Calculated properties

[optB86b-vdW] HfSSe stacked AbC CaB on a HfSe2 layer, its Se side down and S side up (Se-Hf-S), stacking written from the bottom layer up, anion sites capitalized, lattice mismatch fully accommodated by strain (remark: not checked against measurements; sensitive to the choice of valence shells): ΔE_stack vs. AbC AbC = 85.92 meV per unit cell, vertical separation between the closest atomic planes of neighboring layers = 3.635 Å
[harmonic transition-state theory on r²SCAN+rVV10//rev-vdW-DF2] reaction Ir(cod)(Cp)* + O* → Ir(cyclo[CCHCHCHCH])(cod)* + OH* on Ir(111) precovered with 7.4 O per nm², 1.61 nm² cell, cod: 1,5-cyclooctadiene (remark: the same calculation in rev-vdW-DF2 missed its lab check on clean surfaces' barriers; a lower path, on which other bonds change too, may exist; may be too fast, as any rise to the separated fragments isn't counted): log10 of the forward rate coefficient in s⁻¹ per surface site at 200 °C, for unit coverages of the reactants = 5.6, log10 of the forward rate coefficient in s⁻¹ per surface site at 300 °C, for unit coverages of the reactants = 6.9, log10 of the forward rate coefficient in s⁻¹ per surface site at 400 °C, for unit coverages of the reactants = 7.9
[r²SCAN-D4/SMD//B3LYP-D4 with no outer waters] aqueous conversion of [Ta(C7H4O3)(OH)3(H2O)] (distorted octahedral, singlet, ligand bound by 1 carboxyl O and 1 phenolic O) to [Ta(C7H5O3)(OH)4(H2O)] (octahedral, singlet, ligand bound by 1 carboxyl O, protonated at phenolic O), balanced by liquid water; ligand, in any protonation state: salicylate (remark: not checked against measurements): standard Gibbs free energy change at 25 °C = 10.4 kJ/mol
[PBEsol on rescaled r²SCAN geometries] ZrN (Fm-3m, no. 225), V_Zr–S complex, sulfur absorbed from gaseous S2 at a site bordered by 1 N, counting the cost of creating the vacancy by moving one Zr to its elemental phase (remark: not checked against measurements): solution energy E_sol excluding zero-point energy = 5.44 eV, heat of solution with the ZPE correction calculated in r2SCAN = 5.48 eV
[r²SCAN+rVV10] wurtzite ZnO with Na on 25% of the cation sites and B on 25% of the cation sites, stress-free, one quasi-random Zn24Na12B12O48 cell: average effective coordination number of Zn = 3.7, mean interatomic distance from Zn to its bonded neighbors = 1.961 Å, average effective coordination number of Na = 4.2, mean interatomic distance from Na to its bonded neighbors = 2.245 Å, average effective coordination number of B = 3.0, mean interatomic distance from B to its bonded neighbors = 1.393 Å
[HSE06 ΔSCF on r²SCAN geometries] amorphous InGaZnO4 of low density (5.53 g/cm³), O atom (neighbours Zn at 1.92 Å (which has 3 O), In at 2.07 Å (6 O), In at 2.14 Å (4 O); 2.65 Å from the defect) at an O vacancy with one H 2.2 Å away (charge -1; as H on metal; the missing O was bonded to 2 In and 1 Ga; the metals nearest to the vacant site are In at 1.4 Å, In at 1.9 Å, Ga at 2.9 Å, Zn at 3.0 Å and Ga at 3.1 Å) (remark: not checked against measurements; a learned potential made the glass; it may ionize in a larger cell; metals trap two of the electrons, and in HSE06 such forms are almost never as stable as charge +1; without the cell's charged background, about 0.2 eV higher per unit of positive charge): O 1s XPS binding energy shift vs. the mean over O atoms in the defect-free film = -1.06 eV
[r²SCAN] hexagonal ZnO (P63mc) in which Lu substitutes for 1.39% of the Zn (dopant concentration 5.9×10²⁰ cm⁻³), periodically repeated neutral dopants, lattice constants fixed at the undoped r2SCAN values (remark: the same calculation in HSE06 missed its lab check): Δm*_opt/m*_opt due to SOC (rigid-band undoped host, same electron count) = 0.0 %
[HSE06] monoclinic Ga2O3, defect pair of lithium replacing gallium and lithium replacing gallium (Li_Ga–Li_Ga), charge -1, spin 1/2, on the Ga site with 4 O at a mean 1.84 Å and the Ga site with 4 O at a mean 1.84 Å, about C2 symmetry, nucleus: Ga with 6 O at 1.92 to 2.11 Å, 4.46 Å from the atom with the most spin, mean of 2 alike (remark: the isotropic part lacks core polarization): principal value of A(⁶⁹Ga) closest to zero = -1.63 MHz, gallium-69 hyperfine parameter along the principal axis of second-strongest coupling = -2.00 MHz, largest-magnitude principal value of the ⁶⁹Ga hyperfine tensor = -2.17 MHz
[PBEsol ΔSCF on r²SCAN+rVV10 geometries] hydroxylated (0001) slab of wurtzite ZnO (bridging OH: 5.6 nm⁻²), surface O atom (bonded to H and Zn, and to Zn of the adsorbate; donating an H bond to O; 0.6 Å above the adsorbate-free surface's top heavy atom; one of 2 alike) beside reacted ZnEt2 (split into C2H5Zn (on O) and C2H5 (on Zn)), 0.92 nm⁻² coverage (remark: its lab check passed, but had no case like this; the slab has an unscreened polarization field; the slab's own field lowers the top's lines by roughly 0.2 eV against the substrate's; other products may be lower): O 1s BE (vs. E_vac of the adsorbate-free surface, one-point calibration to experiment) = 534.47 eV, O 1s relative binding energy (substrate line set to zero) = 0.95 eV
[HSE06 on r²SCAN geometries] amorphous In-Ga-Zn-O (In:Ga:Zn = 1:2:1), Zn atom (bonded to 3 O; to 4 O without the defect; 2.72 Å from the defect) at an O vacancy holding two H (charge 0; as two H on metals; the missing O was bonded to 2 Ga and 1 Zn; nearest metals Ga at 1.7 Å, Zn at 2.6 Å, Ga at 2.6 Å, Ga at 3.1 Å and Ga at 3.1 Å) (remark: such values missed their lab check; a learned potential made the glass; includes a lasting rearrangement of the glass): ⁶⁷Zn quadrupolar coupling constant C_Q = 45.3 MHz
[r²SCAN+rVV10] wurtzite GaN co-doped with Sr (25% of cation sites) and Ti (25% of cation sites), σ = 0, monodomain, single SQS configuration, Ga24Sr12Ti12N48 (remark: not checked against measurements): stiffness coefficient C11 = 209 GPa, stiffness coefficient C12 = 118 GPa, stiffness coefficient C13 = 97 GPa, stiffness coefficient C33 = 198 GPa, stiffness coefficient C44 = 58 GPa
[r²SCAN on r²SCAN+rVV10 geometries] bare (001) surface of C54-TiSi2, Ta atom (in F4Ta; bonded to 4 F, and to 2 Si of the surface) of reacted TaF5 (split into F4Ta (on Si and Ti) and F (on Ti)), 0.64 nm⁻² coverage (remark: the thin slab distorts; the surface is metastable, as it has a lower form; other products may be lower): ground-state q_Bader(Ta) = 2.14 e, Bader atomic charge q(Ta) in the core-hole final state, hole charge counted = 1.65 e, Bader electrons gained by the adsorbate upon core-hole creation (overestimates the charge transfer) = 1.32
[transition-state theory on rev-vdW-DF2] W adatom on bare TiN(111), Ti-terminated (remark: the same calculation in r2SCAN+rVV10 missed its lab check on barriers; the program warned about an electronic state): jump rate per path along the easiest diffusion direction at 25 °C = 2.1e+08 s⁻¹, jump rate per path along the easiest diffusion direction at 100 °C = 1.3e+09 s⁻¹, jump rate per path along the easiest diffusion direction at 250 °C = 1e+10 s⁻¹, jump rate per path along the easiest diffusion direction at 400 °C = 3.2e+10 s⁻¹
[PBEsol on r²SCAN geometries] single interstitial Na atom in a-HfSiO4, q = +1 e, Fermi level in mid-gap, arithmetic mean over the global-minimum sites of the cells (remark: not checked against measurements; a learned potential made the glass; the glass settled further in some cells): solution energy referenced to bulk Na = -2.43 eV, solution energy relative to an isolated Na atom = -3.59 eV
[r²SCAN] GaAs (F-43m, no. 216), Ni interstitial at the Ga core of the vacancy-type Frank partial, b = 1/3⟨111⟩, line direction ⟨110⟩, stacking fault on (111), lowest-energy core structure found, one defect per 16.0 Å of dislocation line (remark: not checked against measurements): ε(+1/0) − E_VBM in the bulk = 0.17 eV
[r²SCAN with a full core hole] amorphous oxide of In and Ga in the atomic ratio 2:1, O atom (neighbours Ga at 1.90 Å (which has 5 O), In at 2.13 Å (5 O), In at 2.23 Å (6 O), In at 2.52 Å (7 O)), defect-free, melt-quenched sample 7, broadened by 1 eV, energy scale aligned to the experimental peak of ZnO (remark: such values missed their lab check; a learned potential made the glass): O K-edge absorption onset at a cross section of 0.25 Mb = 531.62 eV, spectral centroid Ec of the oxygen K-edge absorption in the range 528 to 548 eV = 538.61 eV, photon energy of the 1st of 3 absorption maxima at the oxygen K edge = 533.2 eV, position of the 2nd of 3 oxygen K-edge absorption peaks = 537.9 eV, O K-edge absorption peak energy (3rd of 3 peaks) = 546.1 eV
[RPBE + harmonic transition-state theory on rescaled rev-vdW-DF2 geometries and vibrations] subsurface F migration toward the Si-terminated (112) surface of tetragonal-phase MoSi2, F_sub → F_ads between lowest-energy sites, starting depth ≤ 2.15 Å, weakest-bound of 4 adatoms per cell (4.8 nm⁻²), the rest coadsorbed (remark: not checked against measurements; a host atom moved far off its site; the highest saddle may be that of a move along the surface; the saddle leads to a state with a displaced host atom): log₁₀[k(200 °C)/s⁻¹] = 3.7, log₁₀[k(300 °C)/s⁻¹] = 5.4, log₁₀[k(400 °C)/s⁻¹] = 6.6
[LAK with a full core hole on r²SCAN geometries] amorphous In-Ga-Zn-O (In:Ga:Zn = 1:3:2), O atom (neighbours Ga at 1.87 Å (which has 4 O), Zn at 2.02 Å (5 O), Zn at 2.04 Å (4 O)), defect-free, melt-quenched sample 7, broadened by 1 eV, energy scale aligned to the experimental peak of ZnO (remark: such values missed their lab check; a learned potential made the glass): O K-edge NEXAFS peak position (5th of 6) = 544.3 eV, O K-edge NEXAFS peak position (6th of 6) = 547.0 eV
[r²SCAN+rVV10] yttrium-doped wurtzite Al0.67Sc0.33N (16.7% of cation sites), Al24Sc16Y8N48 SQS (one configuration), (0001) film strained biaxially by +1%, homogeneous +P to -P or reverse switching through the layered hexagonal structure (remark: this method missed its lab check; real films switch at far lower fields): intrinsic switching field from the maximum slope of the energy path, forward = 14.8 MV/cm, Ec (intrinsic, max. path slope, backward) = 15.2 MV/cm
[r²SCAN] initially bare monoclinic HfO2(-111), then modified (O replaced by 2 F: 3.1 per nm²), recoil ejection of HfF from the surface, kick along the outward normal to the group HfF as a whole with ligands that it shared with its neighbours, which has 4 Hf-O, 2 Hf-F and 1 F-Hf bonds to the surface and whose Hf lies 1.78 Å below the highest atom, 1.31 nm² cell at 0 K: mean d_Hf-O to the surface prior to the kick = 2.08 Å, mean d_Hf-F to the surface prior to the kick = 2.27 Å, r(F–Hf) of the bond to the substrate prior to the kick = 2.15 Å, d(Hf-F) within the group, prior to the kick = 2.10 Å, group Bader charge q_Bader before recoil = 1.96 e, pre-kick Bader charge of the kicked Hf = 2.70 e
[LAK on r²SCAN geometries] amorphous oxide of Ga and Zn in the atomic ratio 5:1, O atom (bonded to 3 Ga; 3.68 Å from the defect) at an O vacancy with one H 2.9 Å away (charge -1; as H on metal; the missing O was bonded to 3 Ga; the metals nearest to the vacant site are Ga at 1.6 Å, Ga at 1.6 Å, Ga at 2.1 Å, Ga at 3.4 Å and Ga at 3.4 Å) (remark: such values missed their lab check; a learned potential made the glass; metals trap two of the electrons): oxygen-17 quadrupolar coupling C_Q = 5.43 MHz
[HSE06] single Ti-for-W substitution in a freestanding 2H-WSe2 monolayer strained in plane to εxx = εyy = −2% (remark: not checked against measurements): E_form (neutral, hcp Ti and bcc W references) = -0.46 eV
[r²SCAN] amorphous oxide of Ga and Zn in the atomic ratio 1:2, O atom (bonded to 3 Zn at 1.88 to 1.93 Å), pristine, quenched model 4 (remark: such values missed their lab check; a learned potential made the glass): oxygen-17 quadrupolar coupling C_Q = 5.09 MHz, η (EFG) = 0.73
[harmonic transition-state theory on RPBE//rev-vdW-DF2] loss of one H atom from adsorbed AlH2I to the surface, forming AlHI* and H*, on Al-terminated NiAl(100): base-10 logarithm of the forward reaction rate constant in s⁻¹ at 200 °C = 10.2, base-10 logarithm of the forward reaction rate constant in s⁻¹ at 300 °C = 10.8, base-10 logarithm of the forward reaction rate constant in s⁻¹ at 400 °C = 11.2, log10 of the reverse rate constant in s⁻¹ at 300 °C, per site at unit coverages = 6.9, reactive sticking coefficient at 300 °C (log10) = 0.0
[r²SCAN] zinc-blende ZnS (F-43m, no. 216), nitrogen at an interstitial site (N_i) (remark: the spin is unsure; a lower state may be missing): unpaired-electron count n_unp at a net charge of +1 = 2, unpaired-electron count n_unp at a net charge of 0 = 1, unpaired-electron count n_unp at a net charge of -1 = 0.0, local magnetic moment on the N atom in charge state +1, within its PAW sphere = 0.67 μ_B, local magnetic moment on the N atom in charge state 0, within its PAW sphere = 0.48 μ_B
[r²SCAN] amorphous oxide of In and Ga in the atomic ratio 1:2, O atom (bonded to 1 In and 2 Ga at 1.83 to 2.12 Å) (the lower in coupling of 2 such), pristine, quenched model 3 (remark: such values missed their lab check; a learned potential made the glass): oxygen-17 quadrupolar coupling C_Q = 4.44 MHz, η (EFG) = 0.62
[r²SCAN ΔSCF on r²SCAN+rVV10 geometries] (2×1)-reconstructed Ge(100) surface with one Ge–OH and one Ge–H per dimer, all Ge–OH on the same side of the row, O atom (in HO4Ru; bonded to Ru, and to 2 Ge of the surface) of reacted RuO4 (turned into HO4Ru (with H from the slab, on Ge)), 0.78 nm⁻² coverage (remark: not checked against measurements; other products may be lower): O 1s binding energy shift relative to O bonded to Ru in gas-phase RuO4 = -3.82 eV, O 1s binding-energy shift excluding final-state relaxation, relative to O bound to Ru in gaseous RuO4 = -1.88 eV, final-state contribution to the O 1s core-level shift relative to O bonded to Ru in gas-phase RuO4 = -1.94 eV
[CCSD(T)//ωB97X-D3(BJ)] gas-phase dissociation GeCl2(OMe2) → GeCl(OMe2) + Cl (remark: not checked against measurements): bond dissociation energy at 0 K = 4.11 eV
[r²SCAN-D4//ωB97X-D3(BJ)] the reactant complex of the gas-phase protolysis Ga(NH2)F2 + NH3 → Ga(NH2)2F + HF, singlet (remark: not checked against measurements): enthalpy relative to the separated reactants at 298 K = -123.3 kJ/mol
[LAK on r²SCAN geometries] amorphous In-Ga-Zn oxide (In:Ga:Zn = 5:1:3), Zn atom (bonded to 4 O; 2.74 Å from the defect) at interstitial H (charge -1; as a hydroxyl; nearest metals Zn at 2.3 Å, Zn at 2.4 Å, In at 2.5 Å, Zn at 2.7 Å and Ga at 2.8 Å) (remark: such values missed their lab check; a learned potential made the glass; the structure isn't a minimum in HSE06; it may ionize in a larger cell; metals trap two of the electrons, and in HSE06 such forms are almost never as stable as charge +1; includes a lasting rearrangement of the glass): ⁶⁷Zn quadrupolar coupling constant C_Q = -22.3 MHz
[r²SCAN on r²SCAN+rVV10 geometries] hydroxylated α-Al2O3(0001) surface with 15.3 bridging OH groups per nm², surface O atom (bonded to H and 2 Al, and to Al of the adsorbate; level with the adsorbate-free surface's top heavy atom) beside the adsorbed product of the step O-AlMe(OiPr)* + H2O → O-Al(OH)(OiPr)* + CH4 (earlier: AlMe2(OiPr) monomer binds at O-H and loses Me as CH4), 0.73 nm⁻² coverage (remark: the product may have lower forms): ground-state q_Bader(O) = -1.52 e, Bader atomic charge q(O) in the core-hole final state, hole charge counted = -0.97 e
[r²SCAN+rVV10] an SnS-type monolayer of PbSnSeTe (Sn and Se above, Pb and Te below), relaxed from a polar start (remark: not checked against measurements; another form is lower than the polar one): valence band edge with respect to the vacuum above, at 0.82 of the distance from Γ to X = -4.804 eV, conduction band minimum relative to the vacuum above (at 0.11 of the way from X to S) = -3.423 eV